First-principles data

| Crystal | Space group | Method | ΔEf [eV atom⁻¹] |
|---|---|---|---|
| monoclinic Ta2NbPAs2 | Pm, No. 6 | PBEsol | -0.29 |
| GaAlC | F-43m | PBE+D3 | 1.01 |